{"compound": "bare Mo(110) slab", "system": "W atom (in C10H24N3W; bonded to 3 N, and to Mo of the surface) of reacted W(NtBu)2(NMe2)2 (split into C10H24N3W (on Mo) and C2H6N (on Mo)), surface concentration Γ = 0.65 nm⁻²", "method": "RPBE ΔSCF on r2SCAN+rVV10 geometries", "remark": "not checked against measurements; other products may be lower; less sure for a transition metal in a compound", "core-level W 4f7/2 binding-energy shift (relative to W bonded to 4 N in gaseous W(NtBu)2(NMe2)2, after adding the adsorbate-free surface's work function) [eV]": -1.55}
{"compound": "Si₀.₅Ge₀.₅(100)-(2×1):H with one H per dimer atom", "system": "C atom (in C2H2; bonded to H and C, and to Si of the surface) of reacted C2H2 (inserted into a surface Ge-Si bond), surface concentration Γ = 0.82 nm⁻²", "method": "HSE06 ΔSCF on r2SCAN+rVV10 geometries", "remark": "not checked against measurements; one random arrangement of the alloy; other products may be lower; less sure, as electrons probably drifted into a level that the hole pulls down", "core-level C 1s binding-energy shift (relative to C bonded to H and C in gaseous C2H2) [eV]": -2.95}
{"compound": "OH-terminated amorphous InGaZnO₄ (6.9 OH nm⁻²)", "system": "band of the C-C stretch of CH3 bonded to C (mixed with the rock of CH3 bonded to C; antisymmetric N-C stretch of CH2 bonded to C and N; the higher in wavenumber of 2 such; one mode per cell) at the reacting site before the step O-H* + O-SiH2(NEt2)* → (O)2SiH2* + HNEt2 (earlier: SiH2(NEt2)2 binds at O-H and loses NEt2 as HNEt2), slab model with a cell area of 1.2 nm²", "method": "PBEsol", "remark": "not checked against measurements; one small patch, and a learned potential made the glass; rough, from few k-points", "infrared intensity (per cell, summed over both in-plane directions) [km/mol]": 8.3}
{"compound": "a-Ru₃₆Si₅₄N₁₀", "system": "quenched from the melt", "method": "r2SCAN on PBEsol geometries", "remark": "a learned potential made the glass", "density of states at the Fermi level [states/(eV atom)]": 0.24}
{"compound": "3C-carborundum", "space_group": "#216", "system": "complex formed by a B substitutional on Si and a P substitutional on Si, 3C polytype, charge 0, Cs symmetry, local vibrational mode: the 3rd highest of 4, in a phonon gap", "method": "r2SCAN", "share of the mode's kinetic energy (on a C 1.75 Å from the defect's B, the higher in share of 2 such)": 0.31, "share of the mode's kinetic energy (on a C 1.75 Å from the defect's B, the lower in share of 2 such)": 0.27, "share of the mode's kinetic energy (on the defect's B)": 0.17}
{"compound": "α-quartz silicon(IV) oxide", "space_group": "#154", "system": "complex formed by a B substitutional on Si and a Hf substitutional on Si, charge 0, spin 1/2, about C1 symmetry, nucleus: Si with 4 O at 1.60 to 1.61 Å, 4.26 Å from the atom with the most spin", "method": "HSE06", "net spin on the atom (in its Voronoi cell) [electrons]": 0.001}
{"compound": "C", "space_group": "Fd-3m", "system": "Mg on C's site next to a vacancy of C, charge -1, spin 3/2, about C2h symmetry, nucleus: C with 3 C at 1.49 to 1.51 Å and 1 Mg at 2.09 Å, with the most spin, mean of 4 alike", "method": "PBEsol on HSE06 geometries", "remark": "the ground state is unsure; not a gapped ground state in this method", "isotropic ¹³C hyperfine coupling a [MHz]": 37.1, "axial ¹³C hyperfine coupling b (A∥ = a + 2b) [MHz]": 14.2, "net spin on the atom (in its Voronoi cell) [electrons]": 0.378}
{"compound": "HBr adsorbed on Si-terminated tetragonal WSi2(112) precovered with 6.4 Br per nm²", "system": "1.24 nm² cell", "method": "rev-vdW-DF2", "remark": "the surface itself rearranges; the layer has a lower arrangement that the search missed", "net Bader charge on the adsorbate [e]": -0.02, "work function change on adsorption [eV]": 0.16, "highest harmonic wavenumber of the adsorbate [cm-1]": 2380}
{"compound": "extra Ag atom in FSG dielectric (SiOF) (7% F)", "system": "Fermi level in the centre of the gap", "method": "r2SCAN+rVV10 on r2SCAN geometries", "remark": "not checked against measurements; the glass is a bond-switching model", "most stable charge state [e]": 1}
{"compound": "hydroxylated monoclinic ZrO2(-111), with 4.5 bridging OH per nm²", "system": "surface Zr atom (bonded to 6 O, and to N of the adsorbate; 1.2 Å below the adsorbate-free surface's top heavy atom) beside the adsorbed product of the step O-H* + SiH(NMe2)3 → O-SiH(NMe2)2* + HNMe2, coverage 0.75 per nm²", "method": "r2SCAN ΔSCF on r2SCAN+rVV10 geometries", "remark": "its lab check passed, but had no case like this; the product may have lower forms; less sure for a transition metal in a compound", "core-level Zr 3d5/2 binding-energy shift (relative to the substrate's own line) [eV]": 0.26, "initial-state part of the Zr 3d5/2 shift (relative to the substrate's own line) [eV]": 0.31, "final-state (screening) part of the Zr 3d5/2 shift (relative to the substrate's own line) [eV]": -0.05}
{"compound": "Ta₅N₆", "space_group": "#193", "system": "interstitial Zn diffusion", "method": "r2SCAN", "Bader charge of Zn (in the lowest state) [e]": 1.23, "magnetic moment of Zn (in the lowest state) [μB]": 0, "relaxation volume (in the lowest state) [Å³]": 5.3, "shortest Zn-N distance (in the lowest state) [Å]": 2.15}
{"compound": "aqueous cleavage of the Ge-Ge bond of Ge(OGeH3)(GeH3)2-GeH3 (a cluster model of germanium under its native oxide) by water", "system": "associative route in pure H₂O, 3 explicit waters in addition to the reactants", "method": "ωB97M-V/SMD//B3LYP-D4", "remark": "this method missed its lab check", "Gibbs energy of the reactant complex relative to the separated reactants (25 °C) [kJ/mol]": 9.2, "Gibbs energy of the first intermediate relative to the separated reactants (adduct, 25 °C) [kJ/mol]": 137.4, "Gibbs energy of the second transition state relative to the separated reactants (Ge-Ge breaks, 25 °C) [kJ/mol]": 142.4, "Gibbs energy of the second intermediate relative to the separated reactants (with the bond broken and a new group on the center, 25 °C) [kJ/mol]": 135.0, "Gibbs energy of the product complex relative to the separated reactants (25 °C) [kJ/mol]": 12.9}
{"compound": "hafnon (hafnium(IV) silicate)", "system": "complex formed by a B substitutional on Si and a N substitutional on O, charge +3, spin 1/2, about C1 symmetry, nucleus: Si with 4 O at 1.62 to 1.64 Å, 3.06 Å from the atom with the most spin", "method": "PBEsol on HSE06 geometries", "remark": "the isotropic part lacks core polarization", "isotropic ²⁹Si hyperfine coupling a [MHz]": 0.03, "axial ²⁹Si hyperfine coupling b (A∥ = a + 2b) [MHz]": -0.47}
{"compound": "bare Ir(111)", "system": "loss peak (mostly the rock of CH3 bonded to N) in the infrared difference spectrum (after less before, reacting groups only, field normal to the surface, 20 cm-1 line width) of the step NMe2* + H* → HNMe2 (earlier: HNMe2 dissociates at a bond to H), 1.0 nm² cell", "method": "r2SCAN+rVV10", "remark": "such values missed their lab check in r2SCAN+rVV10; the product may have lower forms", "harmonic wavenumber [cm-1]": 1194}
{"compound": "Zn/1H-MoTe₂ free-standing monolayer with one Te2 double vacancy, both Te atoms of a column removed (one Zn atom)", "method": "HSE06+rVV10 on r2SCAN+rVV10 geometries", "remark": "not checked against measurements; the path didn't fully converge; may not be converged; a trap on the path costs more to leave; assumes that the spin changes freely; leaving the opening costs more", "barrier to pass through the sheet from where it lands [eV]": 0.40}
{"compound": "germanium (Ge)", "space_group": "#227", "system": "In on Ge's site at the 90° Shockley partial, Burgers vector 1/6⟨112⟩, line along ⟨110⟩, glide plane (111), core structure: glide set, with the double-period reconstruction, one defect per 16.1 Å of line", "method": "HSE06 on r2SCAN geometries", "remark": "not checked against measurements; an electronic state is unsure", "most stable charge state (at the core, Fermi level at mid-gap) [e]": -1, "most stable charge state (in the bulk, Fermi level at mid-gap) [e]": -1}
{"compound": "β-Si₃N₄ (0001) with surface densities of 6.0 nm⁻² for NH₂ and 6.0 nm⁻² for NH", "system": "F atom (bonded to Cl; accepting an H bond from N; one of 3 alike) of intact adsorbed ClF3, surface concentration Γ = 0.67 nm⁻²", "method": "PBEsol ΔSCF on r2SCAN+rVV10 geometries", "remark": "not checked against measurements; at best metastable, as a reacted form is lower; less sure, as electrons probably drifted into a level that the hole pulls down", "core-level F 1s binding-energy shift (relative to F bonded to Cl in gaseous ClF3, a mean over 3 such atoms) [eV]": -5.10}
{"compound": "amorphous SiO2 on amorphous InGaZnO4", "system": "O atom (bonded to 1 H at 1.01 Å, 1 Zn at 2.09 Å and 2 In at 2.14 to 2.21 Å; bonded to the added H; 2.3 Å into the amorphous InGaZnO4 from the interface) at a Ga vacancy with added 2 H (charge -1; 2.4 Å into the amorphous InGaZnO4 from the interface) in a stack", "method": "PBEsol ΔSCF on HSE06 geometries", "remark": "atoms' shifts narrowly missed their lab check; one small model of the interface; includes a wider rearrangement of the stack; atoms move off their sites", "core-level O 1s binding-energy shift (relative to the same atom without the defect) [eV]": 0.93, "initial-state part of the O 1s shift (relative to the same atom without the defect) [eV]": 0.40, "final-state (screening) part of the O 1s shift (relative to the same atom without the defect) [eV]": 0.53}
{"compound": "Hf at the Σ3 (112)[1-10] symmetric tilt grain boundary in fcc Cu", "system": "one solute atom per 0.63 nm²", "method": "r2SCAN", "remark": "this method missed its lab check", "segregation energy from a substitutional site in bulk Cu (negative if bound) (most stable site) [eV]": -0.58}
{"compound": "moly disulfide (MoS₂)", "system": "recoiling S atom, 2H, PKA with 3 Mo neighbours, 150 atoms, T = 0 K, r2SCAN+rVV10 lattice, ≈3° from the reverse of one bond vector, 98° from the closest bond vector, θ_c = 133°, passing 0.2 Å from the S atom 4.8 Å ahead, one run with E_PKA = 9.09 eV", "method": "r2SCAN molecular dynamics", "potential energy over the perfect crystal's (at 445.94 fs) [eV]": 7.19}
{"compound": "rhombohedral perovskite lanthanum aluminium oxide", "system": "N substitutional on O, total magnetic moment 1 μB for q = +2 and 2 μB for q = +1, metastable configuration at q = +1", "method": "HISS", "remark": "one charge is never the lowest (negative U); from an extrapolated curve; such barriers missed their lab check, and real ones can be far lower", "classical capture barrier from the configuration-coordinate curves (electron capture at charge +2) [eV]": 0.08, "Marcus capture barrier (electron capture at charge +2) [eV]": 0.08, "Marcus capture barrier (hole capture at charge +1) [eV]": 2.15}
{"compound": "corundum-type gallium sesquioxide", "system": "Pd interstitial defect", "method": "DD-RSH-CAM", "distance from the Pd atom to its nearest neighbour, O (charge +3) [Å]": 1.98, "distance from the Pd atom to its nearest neighbour, O (charge +2) [Å]": 2.12, "distance from the Pd atom to its nearest neighbour, O (charge +1) [Å]": 2.16, "distance from the Pd atom to its nearest neighbour, O (charge 0) [Å]": 2.06}
{"compound": "the gas-phase abstraction Ta((CH3)3CN)(N(CH3)2)3 + OH → Ta(CH3C(CH2)(CH3)N)(N(CH3)2)3 + H2O", "method": "PBE0-D3(BJ)//ωB97X-D3(BJ)", "remark": "the same calculation in ωB97M-V missed its lab check on activation energies", "activation enthalpy at 298 K (from separated reactants, doublet path) [kJ/mol]": -25.2}
{"compound": "amorphous In-Ga-Zn oxide (In:Ga:Zn = 3:2:1)", "system": "O atom (neighbours Ga at 1.84 Å (which has 4 O), Zn at 1.89 Å (5 O), In at 2.00 Å (5 O)), defect-free, quenched sample 1, 1 eV broadening, energy scale calibrated to ZnO's measured peak", "method": "r2SCAN with a full core hole", "remark": "not checked against measurements; a learned potential made the glass", "peak cross-section of the O K-edge absorption (1st of 4 peaks) [Mb]": 0.96, "peak cross-section of the O K-edge absorption (2nd of 4 peaks) [Mb]": 0.97, "peak cross-section of the O K-edge absorption (3rd of 4 peaks) [Mb]": 0.45, "peak cross-section of the O K-edge absorption (4th of 4 peaks) [Mb]": 0.42}